* monoclinic ZrO2, point defect Ni_Zr, total magnetic moment 1 μB for q = +1 and 2 μB for q = 0: HSE06 hybrid DFT (remark: the same atoms are lower as another defect; such energies were too low in their lab check) E_em for electron capture at q = +1 (vertical, if radiative) 3.37 eV
* reaction Ti(CH3CH(CH3)O)4* → Ti(CH3CH(CH3)O)3* + CH3CH(CH3)O* on Si-terminated C54-TiSi2(111) precovered with 8.8 Si per nm², simulation cell of 1.82 nm² in the surface plane: r²SCAN+rVV10//rev-vdW-DF2 (remark: the same calculation in rev-vdW-DF2 missed its lab check on clean surfaces' barriers; the search may have missed a lower arrangement of the layer; the path may rise further; only an estimate, as no saddle converged) activation energy from the adsorbed reactant 0.29 eV, transition-state level on the energy profile, with the gas-phase reactant as zero -1.60 eV
* monoclinic HfO2(001) hydroxylated to 7.6 bridged OH groups/nm², surface Hf atom (bonded to 6 O, and to F of the adsorbate; 1.0 Å below the adsorbate-free surface's top heavy atom) beside reacted HF (split into F (on Hf) and H (on O)), coverage = 0.95/nm2: HSE06 ΔSCF on r²SCAN+rVV10 geometries (remark: its lab check passed, but had no case like this; other products may be lower; less sure for a transition metal in a compound) binding energy offset of the hafnium 4f7/2 photoemission peak from the substrate's own peak 0.46 eV
* underdense amorphous InGaZnO4 of density 5.24 g/cm³, In atom (neighbours O at 2.03, 2.03, 2.13, 2.27 and 2.35 Å; nearest metal Zn at 3.08 Å; 3.29 Å from the defect) at an O vacancy holding one H (charge 0; as H on metal; the missing O was bonded to 2 In and 1 Ga; nearest metals Ga at 2.0 Å, In at 2.3 Å, In at 2.9 Å, Ga at 3.0 Å and In at 3.5 Å): HSE06 on r²SCAN geometries (remark: a learned potential made the glass; it may ionize in a larger cell; this form is never the stable one in HSE06) s-orbital spin population in the atom's PAW sphere 0.012 electrons, on-site p spin magnetisation within the PAW radius 0.005 electrons, spin-up minus spin-down d occupation in the atom's PAW sphere 0.002 electrons
* aqueous cleavage of the Si-P bond of Si(OH)3-PH2 (a cluster model of phosphorus-doped silicon) by HF, extra explicit waters: 3, etchant: 1 M, mechanism: associative: LC-ωPBE-D3(BJ)/SMD//B3LYP-D4 (remark: this method missed its lab check) ΔG(separated reactants → reactant complex) at 25 °C 19.6 kJ mol⁻¹, free energy of TS1 with respect to the isolated reactants at 25 °C (Si–F formation with 2 H transfers) 61.1 kJ mol⁻¹, Gibbs free energy change for forming the intermediate adduct from the separated reactants at 25 °C 39.5 kJ mol⁻¹, Gibbs free energy ΔG at 25 °C of the second transition state, in which the Si–P bond breaks and H is transferred, referenced to infinitely separated reactants 50.9 kJ mol⁻¹, ΔG(separated reactants → product complex) at 25 °C -81.0 kJ mol⁻¹
* [Ru(C6H5O7)(H2O)3](aq) + e⁻ ⇌ [Ru(C6H5O7)(H2O)3]⁻(aq), ligand, in any protonation state: citrate: PBE0-D3(BJ)/SMD//B3LYP-D4 with no outer waters and a literature proton hydration energy (remark: the same calculation in ωB97M-V/SMD missed its lab check; the method's mean absolute error on like measurements is 0.38 V) standard reduction potential on the SHE scale -0.36 V
* amorphous oxide of In and Zn in the atomic ratio 2:1, O atom (bonded to 3 In and 1 Zn at 2.11 to 2.22 Å), quenched sample no. 7, free of defects: LAK on r²SCAN geometries (remark: such values missed their lab check; a learned potential made the glass) ¹⁷O quadrupole coupling constant (C_Q) 2.64 MHz
* OH-terminated α-cristobalite SiO2(101) with 4.9 OH nm⁻² as single silanols, reaction Al-O-H* + SiMe3(NMe2) → Al-O-SiMe3* + HNMe2 (next cycle's ligand exchange; following O-H* + AlMe3 → O-AlMe2* + CH4 and then O-AlMe2* + H2O → O-AlMe(OH)* + CH4 and then O-AlMe(OH)* + H2O → O-Al(OH)2* + CH4; the grafted Al is bonded to one O and one OH of the surface), periodic cell with a 1.63 nm² cross section: r²SCAN+rVV10 (remark: the starting surface has a lower form) highest occupied orbital energy E_HOMO of the unreacted slab (vacuum level at zero) -7.56 eV, energy of the slab's lowest unoccupied state relative to the vacuum level before reaction -1.39 eV, vacuum-referenced highest occupied level of the reacted slab once any volatile product has desorbed -7.02 eV, post-reaction slab LUMO (vs. vacuum, any volatile product removed) -1.63 eV
* amorphous In-Ga-Zn-O (In:Ga:Zn = 3:1:1), O atom (bonded to 2 In, 1 Ga and 1 Zn; 3.94 Å from the defect) at interstitial H (charge -1; as a hydroxyl; nearest metals Ga at 2.4 Å, Zn at 2.5 Å, In at 2.6 Å, In at 2.8 Å and In at 2.9 Å): HSE06 on r²SCAN geometries (remark: such values missed their lab check; a learned potential made the glass; it may ionize in a larger cell; metals trap two of the electrons, and in HSE06 such forms are almost never as stable as charge +1; includes a lasting rearrangement of the glass; the sign means little, as η is near 1) ¹⁷O quadrupole coupling constant (C_Q) 2.45 MHz
* 6-layer stack of BN in Ab Bc Ab Bc Ca Ab stacking, stacking order: bottom → top, anions: uppercase: DFT-LDA (remark: not checked against measurements) valence band edge referenced to the upper vacuum level -5.689 eV, CBM energy referenced to the top-surface vacuum level -1.800 eV
* Si, (C_Si + In_Si) complex, charge 0, spin 1/2, about Cs symmetry, nucleus: In with 1 C at 2.31 Å and 3 Si at 2.56 to 2.61 Å, part of the defect, 2.61 Å from the atom with the most spin: HSE06 hybrid DFT (remark: the cell is far too small for this state; the isotropic part lacks core polarization) ¹¹⁵In hyperfine A-tensor eigenvalue with the smallest absolute value -11.1 MHz, intermediate-magnitude principal value of the ¹¹⁵In hyperfine tensor -139 MHz, largest-magnitude principal value of the ¹¹⁵In hyperfine tensor -142 MHz
* amorphous Ga-Zn oxide (Ga:Zn = 1:5), O atom (bonded to 4 Zn; 3.23 Å from the defect) at an O vacancy with one H 2.3 Å away (charge -1; as H on metal; the missing O was bonded to 1 Ga and 3 Zn; the metals nearest to the vacant site are Zn at 1.3 Å, Ga at 1.5 Å, Zn at 2.0 Å, Zn at 2.4 Å and Zn at 3.5 Å): r2SCAN meta-GGA (remark: such values missed their lab check; a learned potential made the glass; metals trap two of the electrons, and in HSE06 such forms are almost never as stable as charge +1; the sign means little, as η is near 1) ¹⁷O quadrupole coupling constant (C_Q) -1.71 MHz, asymmetry η_Q of the quadrupole coupling tensor 0.92
* cristobalite-like GeSe2 (I-42d), point defect B_Se: r²SCAN+rVV10 with HSE06 band edges (remark: a charge may not be stable) no-phonon line energy for hole trapping by the defect in charge state -2 1.76 eV, Franck–Condon relaxation energy on hole trapping by the -2 charge state 0.39 eV, 300 K emission peak width (FWHM) for capture of a VBM hole by the -2 charge state 0.34 eV
* H-terminated Ge(100)-(2×1) with one H per dimer atom, reaction Ge-H* + ZrCl4 → Ge-Cl* + ZrHCl3 (ligand's swap with surface hydrogen), 1.28 nm² slab cell: rev-vdW-DF2//r²SCAN+rVV10 (remark: not checked against measurements) activation barrier relative to the adsorbed state 1.10 eV, apparent activation energy (TS relative to the separated reactants) 0.61 eV, reverse activation barrier measured from the adsorbed final state 0.08 eV, ΔE‡_overall, largest rise from any state to a subsequent one, desorption step included 1.76 eV
* AlN, point defect Co_Al, q = +1, spin state 2S = 5: DFT (PBEsol) distance between Co and its 3 nearest N neighbours 1.89 angstrom, Co–N stretching force constant for the 3 nearest N neighbors 8.6 eV/Å², interatomic distance r(Co–N) to the 4th closest N atom 1.90 angstrom, bond-stretching force constant k between Co and its 4th closest N atom 7.7 eV/Å²
* PtF6 adsorbed on Si-terminated PtSi(011) (axes b < a < c) precovered with 3.8 CH3 per nm², simulation cell of 1.58 nm² in the surface plane: optB88-vdW//rev-vdW-DF2 (remark: the same calculation in rev-vdW-DF2 missed its lab check on clean surfaces; an adsorbed state may be short-lived; it may split as it lands) ΔE_ads (negative for stable adsorption) -7.07 eV
* Ti(CH3)Cl3 + AlH(CH3)2 → TiHCl3 + Al(CH3)3 (gas-phase ligand exchange): ωB97M-V//ωB97X-D3(BJ) (remark: not checked against measurements) ΔH_rxn at 298 K 13.8 kJ mol⁻¹, reaction Gibbs free energy (T = 100 °C, p = 1 bar) 14.7 kJ mol⁻¹, reaction Gibbs free energy (T = 200 °C, p = 1 bar) 15.4 kJ mol⁻¹, reaction Gibbs free energy (T = 300 °C, p = 1 bar) 16.2 kJ mol⁻¹, reaction Gibbs free energy (T = 400 °C, p = 1 bar) 17.1 kJ mol⁻¹
* Si–N bond cleavage by F⁻ in the silicon nitride cluster model Si(NH2)2(OH)-NHSiH3 in aqueous solution, extra explicit waters: 2, etchant: 1 M, mechanism: associative: DLPNO-CCSD(T)/CBS//B3LYP-D4 plus ωB97M-V/SMD solvation (remark: this method missed its lab check; ωB97M-V's Si-N barriers are far below those from measured etch rates) effective activation Gibbs energy at 25 °C (maximum rise above the lowest preceding minimum, reactants included) 64.4 kJ mol⁻¹, log₁₀(k_TST/s⁻¹) per bond (25 °C, [etchant] = 1 M) 1.5
* 4H-SiC, (Mg_Si + C_i) complex, 4H polytype, charge -1, spin 1/2, on the quasi-cubic site of Si, about Cs symmetry, nucleus: Si with 4 C at 1.82 to 1.91 Å, 3.28 Å from the atom with the most spin, mean of 2 alike: HSE06 hybrid DFT (remark: rough, as it's sensitive to the k-mesh; the isotropic part lacks core polarization) isotropic hyperfine interaction with the ²⁹Si nucleus -11.2 MHz, anisotropic ²⁹Si hyperfine constant b (A∥ = a + 2b) -0.16 MHz
* an extra Pd atom in amorphous Si3N4, charge 0, mean over cells' lowest sites: HSE06 on r²SCAN geometries (remark: not checked against measurements; a learned potential made the glass; the guest binds to a flaw of the glass in some cells; the glass settled further in some cells) E_sol vs. isolated Pd atom -2.08 eV
* hydroxylated anatase TiO2(001) slab with 4.7 terminally bound OH per nm² of surface, surface Ti atom (bonded to 5 O, and to Cl of the adsorbate; 1.6 Å below the adsorbate-free surface's top heavy atom; one of 2 alike) beside intact adsorbed SiHCl3, coverage = 0.78/nm2: HSE06 ΔSCF on r²SCAN+rVV10 geometries (remark: its lab check passed, but had no case like this; the real surface's full reconstruction is left out; less sure for a transition metal in a compound) binding energy offset of the titanium 2p3/2 photoemission peak from the substrate's own peak -0.09 eV
* tetragonal rutile SnO2, point defect Y_Sn, total magnetic moment 1 μB for q = 0 and 0 μB for q = -1: HSE06 + one-dimensional multiphonon theory (remark: from an extrapolated curve; near or past the s-wave limit, so it only shows fast capture; such values missed their lab check badly, and real capture can be far faster) direct multiphonon hole capture cross-section at room temperature, charge state -1 1.5e-13 cm², direct multiphonon hole capture cross-section at 150 K, charge state -1 1.4e-13 cm², direct multiphonon hole capture cross-section at 450 K, charge state -1 1.5e-13 cm², nonradiative hole capture coefficient at room temperature, direct multiphonon emission, for a centre initially in charge state -1 1.5e-06 cm³/s, E_a(σ_p) near 300 K, q = -1 before capture 0.00 eV
* fourth transition state in the aqueous cleavage of the Si-O bond of SiF3-OGa(OH)2(H2O) (a cluster model of a silicate of Ga) by F⁻, 3 further explicit waters, etchant at 1 mol/L, associative path; at this point: H transfer: B3LYP-D4/C-PCM Si–O distance to the leaving group 1.848 angstrom, magnitude of the imaginary frequency ν‡ 260 cm-1
* Zr diffusing along the Cu(111)/TiN(111) CSL interface (N termination), 4:3 lattice match, 30° rotation, strains of -2.4% and -2.4% in TiN: r2SCAN meta-GGA (remark: this method missed its lab check; an idealized interface; may depend on the cell's width) ΔE for moving the solute from its most stable bulk Cu site to the segregation site (negative = downhill) -2.84 eV
* hydroxylated (111) surface of bixbyite-type In2O3 with a bridging OH coverage of 3.4 nm⁻², O atom (in HOZn; bonded to H and Zn; accepting an H bond from O) of the adsorbed product of the step O-ZnEt* + H2O → O-Zn(OH)* + C2H6 (earlier: ZnEt2 binds at O-H and loses Et as C2H6), coverage = 0.56/nm2: r²SCAN ΔSCF on r²SCAN+rVV10 geometries (remark: not checked against measurements; the product may have lower forms) shift in O 1s core ionisation energy relative to oxygen attached to 2 H in H2O gas -3.73 eV, initial-state component of the O 1s binding energy shift with respect to O coordinated by 2 H atoms in gaseous H2O -0.85 eV, final-state component ΔE_final of the O 1s shift from O bonded to 2 H in H2O gas -2.88 eV
* V2AlC (P63/mmc), point defect K_V: PBEsol on r²SCAN geometries (remark: not checked against measurements) solution energy of K relative to bulk K and bulk V 7.54 eV
* bare InP(110), C atom (in C2H5Zn; bonded to 3 H and C) of the adsorbed product of the step ZnEt2 → ZnEt* + Et*, coverage 0.68 per nm²: HSE06 ΔSCF on r²SCAN+rVV10 geometries (remark: not checked against measurements; the product may have lower forms) C 1s core-level shift (CLS) relative to C bonded to 3 H and C in gas-phase ZnEt2 -0.76 eV
* Si-Si bond cleavage in Si(SiH3)F2-SiH3 (a cluster model of silicon) by HF2⁻ in aqueous solution, extra explicit waters: 6, etchant: 1 M, mechanism: associative: r²SCAN-D4/SMD//B3LYP-D4 (remark: this method missed its lab check) ΔG(separated reactants → reactant complex) at 25 °C 20.6 kJ mol⁻¹, G(TS1) − G(separated reactants) for Si–F formation at 25 °C 25.4 kJ mol⁻¹, relative Gibbs energy of intermediate 1 (adduct, 25 °C, separated reactants = 0) 2.9 kJ mol⁻¹, Gibbs energy change from the separated reactants to transition state 2 (formation of the Si–F bond accompanied by hydrogen transfer) at 25 °C 30.2 kJ mol⁻¹, ΔG(IM2) relative to isolated reactants (adduct, T = 25 °C) 7.8 kJ mol⁻¹, G(Int3) − G(separated reactants) at 25 °C (Int3: bond cleaved, new group on the centre) 27.4 kJ mol⁻¹
* ScPtGa (Pnma): TASK (remark: not checked against measurements) ballistic conductance per unit area across the (111) plane 0.563 ×10¹⁵ S/m², mean ballistic G/A, averaged over all planes 0.541 ×10¹⁵ S/m²
* dissociation of adsorbed CH3NH into adsorbed CH3N and H on Mo/Si-terminated tetragonal MoSi2(110): r²SCAN+rVV10//rev-vdW-DF2 (remark: the same calculation in rev-vdW-DF2 missed its lab check) activation energy from the adsorbed reactant 1.02 eV
* β-Si3N4(0001), bare and reconstructed, one impact of a neutral 25 eV Ar atom, 0 K slab, normal-incidence trajectory whose line lies 0.67 Å from N 0.5 Å under the top and 1.64 Å from Si 0.9 Å under the top, taken at the projectile's force maximum: r2SCAN meta-GGA (remark: not checked against measurements; one trajectory, not a mean) potential energy change ΔE_pot from the resting slab and far-off projectile 8.88 eV
* sphalerite (ZnS), point defect Ag_Zn: HSE06 hybrid DFT (remark: a charge may not be stable; a lower state may be missing) PL band width W(300 K) for electron capture by the 0 state 0.28 eV